Within r2SCAN, LuRu₂Si₂ (#139) is found to have a density of states within about 0.2 eV of the Fermi level of 0.460 states/eV per atom.